Computed values

r²SCAN predicts that GaAlAs2 (P-4m2) with C on 6.25% of the As sites (1.4×10²¹ cm⁻³) (ordered alloy, periodic array of neutral dopants, at the undoped r2SCAN lattice, no spin-orbit coupling) (remark: not checked against measurements) has a Fermi level depth below the valence band maximum (undoped host, rigid-band approximation, same hole concentration) of 0.287 eV and a Fermi-level DOS of the undoped crystal in the rigid-band approximation (RBA) at the same hole density p of 7.6e+21 per eV per cm³.
TASK on r2SCAN geometries predicts that V-doped SiGe (F-43m, 3.7×10²⁰ cm⁻³, 1.56% of Ge sites substituted) (atomically ordered alloy, neutral dopants on a regular lattice, r2SCAN cell of the dopant-free crystal, SOC off) (remark: not checked against measurements) has a Fermi level depth below the valence band maximum (undoped host, rigid-band approximation, same hole concentration) of 0.213 eV and a Fermi-level DOS of the undoped crystal in the rigid-band approximation (RBA) at the same hole density p of 2.7e+21 per eV per cm³.
HSE06 on r2SCAN+rVV10 geometries gives 2H-MoS$_2$ (P63/mmc) substitutionally doped with arsenic to 5.8×10²⁰ cm⁻³ (1.56% of the sulfur sites) (layered crystal in bulk form, neutral dopant superlattice, r2SCAN+rVV10 cell parameters of the undoped host, SOC excluded) (remark: not checked against measurements) a distance of E$_F$ below the VB edge of 0.326 eV and a conduction band minimum relative to the Fermi level of 1.713 eV.
HSE06 on r2SCAN geometries gives C-doped InSb (F-43m, 9.0×10²⁰ cm⁻³, 6.25% of Sb sites substituted) (periodically arranged neutral impurities, cell dimensions from r2SCAN+rVV10 for the undoped crystal, no spin-orbit interaction) (remark: not checked against measurements; the doped cell's gap is inverted) a distance of E$_F$ below the VB edge of 0.273 eV and a conduction band minimum relative to the Fermi level of 0.223 eV.
r²SCAN predicts that P-4m2 GaAlAs$_2$ with 6.8×10²⁰ Cd atoms/cm³ occupying 6.25% of the Al positions (atomically ordered alloy, neutral dopants on a regular lattice, r2SCAN cell of the dopant-free crystal, SOC off) (remark: not checked against measurements) has a distance of E$_F$ below the VB edge of 0.164 eV and a conduction band minimum relative to the Fermi level of 1.531 eV.
TASK on r2SCAN geometries predicts that heavily boron-doped 3C-SiC (F-43m) with 1.56% silicon-site substitution (7.6×10²⁰ cm⁻³) (neutral dopants in a periodic supercell, undoped r2SCAN lattice parameters, without SOC) (remark: not checked against measurements) has a Fermi level depth below the valence band maximum (undoped host, rigid-band approximation, same hole concentration) of 0.100 eV and a Fermi-level DOS of the undoped crystal in the rigid-band approximation (RBA) at the same hole density p of 1e+22 per eV per cm³.
r²SCAN gives InSb (F-43m) with Ge on 3.12% of the Sb sites (4.5×10²⁰ cm⁻³) (periodic array of neutral dopants, at the undoped r2SCAN+rVV10 lattice, no spin-orbit coupling) (remark: not checked against measurements) a distance of E$_F$ below the VB edge of 0.197 eV and a conduction band minimum relative to the Fermi level of 0.277 eV.
HSE06 on r2SCAN geometries gives GaSb (F-43m) with Be on 6.25% of the Ga sites (1.1×10²¹ cm⁻³) (periodic array of neutral dopants, at the undoped r2SCAN+rVV10 lattice, no spin-orbit coupling) (remark: not checked against measurements) a depth of the Fermi level below the VBM (pristine host, same hole density, compensating jellium) of 0.388 eV.
r2SCAN on r2SCAN+rVV10 geometries predicts that 2H-MoS$_2$ (P63/mmc) with 12.5% of the Mo atoms replaced by Ti (2.3×10²¹ cm⁻³) (layered crystal in bulk form, neutral dopant superlattice, r2SCAN+rVV10 cell parameters of the undoped host, SOC excluded) (remark: not checked against measurements) has a Fermi level depth below the valence band maximum (undoped host, rigid-band approximation, same hole concentration) of 0.880 eV and a Fermi-level DOS of the undoped crystal in the rigid-band approximation (RBA) at the same hole density p of 1.8e+22 per eV per cm³.
HSE06 on r2SCAN geometries predicts that P-4m2 InAlP$_2$ with 6.8×10²⁰ Mg atoms/cm³ occupying 6.25% of the Al positions (atomically ordered alloy, neutral dopants on a regular lattice, r2SCAN cell of the dopant-free crystal, SOC off) (remark: not checked against measurements) has a Fermi level depth below the valence band maximum (undoped host, rigid-band approximation, same hole concentration) of 0.219 eV and a Fermi-level DOS of the undoped crystal in the rigid-band approximation (RBA) at the same hole density p of 6.5e+21 per eV per cm³.
r2SCAN on r2SCAN+rVV10 geometries gives 2H-MoSe$_2$ (P63/mmc) substitutionally doped with phosphorus to 3.2×10²⁰ cm⁻³ (1% of the selenium sites) (layered crystal in bulk form, neutral dopant superlattice, r2SCAN+rVV10 cell parameters of the undoped host, SOC excluded) (remark: not checked against measurements) a Fermi level depth below the valence band maximum (undoped host, rigid-band approximation, same hole concentration) of 0.180 eV and a Fermi-level DOS of the undoped crystal in the rigid-band approximation (RBA) at the same hole density p of 2.7e+21 per eV per cm³.
TASK on r2SCAN geometries gives Ge (Fd-3m) with Cd on 1.56% of the Ge sites (6.8×10²⁰ cm⁻³) (periodic array of neutral dopants, at the undoped r2SCAN lattice, no spin-orbit coupling, conduction band edge taken at L) (remark: not checked against measurements; the band is ill-defined at some k-points; the Fermi level is uncertain) a distance of E$_F$ below the VB edge of 0.460 eV and a conduction band minimum relative to the Fermi level of 1.024 eV.
HSE06 on r2SCAN geometries predicts that Zn-doped SiGe (F-43m, 7.3×10²⁰ cm⁻³, 3.12% of Si sites substituted) (atomically ordered alloy, neutral dopants on a regular lattice, r2SCAN cell of the dopant-free crystal, SOC off) (remark: not checked against measurements) has a depth of the Fermi level below the VBM (pristine host, same hole density, compensating jellium) of 0.454 eV.
r²SCAN predicts that SiGe (F-43m) with Mg on 6.25% of the Si sites (1.5×10²¹ cm⁻³) (ordered alloy, periodic array of neutral dopants, at the undoped r2SCAN lattice, no spin-orbit coupling) (remark: not checked against measurements) has a Fermi level depth below the valence band maximum (undoped host, rigid-band approximation, same hole concentration) of 0.673 eV and a Fermi-level DOS of the undoped crystal in the rigid-band approximation (RBA) at the same hole density p of 7.8e+21 per eV per cm³.
LAK on r2SCAN geometries predicts that InP (F-43m) with Ca on 3.12% of the In sites (6.1×10²⁰ cm⁻³) (periodic array of neutral dopants, at the undoped r2SCAN+rVV10 lattice, no spin-orbit coupling) (remark: not checked against measurements) has a depth of the Fermi level below the VBM (pristine host, same hole density, compensating jellium) of 0.165 eV.
HSE06 on r2SCAN geometries gives GaP (F-43m) with Mg on 3.12% of the Ga sites (7.7×10²⁰ cm⁻³) (periodic array of neutral dopants, at the undoped r2SCAN lattice, no spin-orbit coupling) (remark: not checked against measurements) a distance of E$_F$ below the VB edge of 0.208 eV and a conduction band minimum relative to the Fermi level of 2.437 eV.
TASK on r2SCAN geometries predicts that P-4m2 GaAlAs$_2$ with 3.4×10²⁰ Cd atoms/cm³ occupying 3.12% of the Ga positions (atomically ordered alloy, neutral dopants on a regular lattice, r2SCAN cell of the dopant-free crystal, SOC off) (remark: not checked against measurements) has a Fermi level depth below the valence band maximum (undoped host, rigid-band approximation, same hole concentration) of 0.126 eV and a Fermi-level DOS of the undoped crystal in the rigid-band approximation (RBA) at the same hole density p of 4.5e+21 per eV per cm³.
HSE06 on r2SCAN geometries gives GaAlAs2 (P-4m2) with Cd on 12.5% of the Al sites (1.4×10²¹ cm⁻³) (ordered alloy, periodic array of neutral dopants, at the undoped r2SCAN lattice, no spin-orbit coupling) (remark: not checked against measurements) a depth of the Fermi level below the VBM (pristine host, same hole density, compensating jellium) of 0.297 eV.
r²SCAN gives Zn-substituted AlSb (F-43m, Al-site dopant fraction 6.25%, dopant concentration 1.1×10²¹ cm⁻³) (periodically arranged neutral impurities, cell dimensions from r2SCAN+rVV10 for the undoped crystal, no spin-orbit interaction) (remark: not checked against measurements) a Fermi level depth below the valence band maximum (undoped host, rigid-band approximation, same hole concentration) of 0.272 eV and a Fermi-level DOS of the undoped crystal in the rigid-band approximation (RBA) at the same hole density p of 6.2e+21 per eV per cm³.
r2SCAN on r2SCAN+rVV10 geometries predicts that 2H-MoS$_2$ (P63/mmc) with 12.5% of the Mo atoms replaced by Zr (2.3×10²¹ cm⁻³) (layered crystal in bulk form, neutral dopant superlattice, r2SCAN+rVV10 cell parameters of the undoped host, SOC excluded) (remark: not checked against measurements) has a depth of the Fermi level below the VBM (pristine host, same hole density, compensating jellium) of 0.872 eV.
HSE06 on r2SCAN geometries gives Be-doped InSb (F-43m, 4.5×10²⁰ cm⁻³, 3.12% of In sites substituted) (periodically arranged neutral impurities, cell dimensions from r2SCAN+rVV10 for the undoped crystal, no spin-orbit interaction) (remark: not checked against measurements) a distance of E$_F$ below the VB edge of 0.200 eV and a conduction band minimum relative to the Fermi level of 0.528 eV.
LAK on r2SCAN geometries gives Si-doped GaSb (F-43m, 2.7×10²⁰ cm⁻³, 1.56% of Sb sites substituted) (periodically arranged neutral impurities, cell dimensions from r2SCAN+rVV10 for the undoped crystal, no spin-orbit interaction) (remark: not checked against measurements) a distance of E$_F$ below the VB edge of 0.162 eV and a conduction band minimum relative to the Fermi level of 0.918 eV.
LAK on r2SCAN geometries gives Cd-doped InSb (F-43m, 2.3×10²⁰ cm⁻³, 1.56% of In sites substituted) (periodically arranged neutral impurities, cell dimensions from r2SCAN+rVV10 for the undoped crystal, no spin-orbit interaction) (remark: not checked against measurements) a depth of the Fermi level below the VBM (pristine host, same hole density, compensating jellium) of 0.126 eV.
TASK on r2SCAN geometries predicts that Be-substituted SiGe (F-43m, Si-site dopant fraction 6.25%, dopant concentration 1.5×10²¹ cm⁻³) (atomically ordered alloy, neutral dopants on a regular lattice, r2SCAN cell of the dopant-free crystal, SOC off) (remark: not checked against measurements) has a depth of the Fermi level below the VBM (pristine host, same hole density, compensating jellium) of 0.739 eV.